First-principles data

DFT (r2SCAN) gives an In atom (bonded to 4 O and 1 H; to 6 O without the defect; 1.91 Å from the defect) at an O vacancy holding one H (charge -1; as H on metal; the missing O was bonded to 1 In, 1 Ga and 1 Zn; nearest metals Ga at 1.4 Å, In at 1.7 Å, Zn at 2.2 Å, Zn at 3.3 Å and In at 3.5 Å) in InGaZnO4 in the amorphous state (remark: such values missed their lab check, which had only other elements; a learned potential made the glass; metals trap two of the electrons, and in HSE06 such forms are almost never as stable as charge +1) a quadrupole coupling C_Q of ¹¹⁵In of 120 MHz and a field-gradient asymmetry η of 0.53.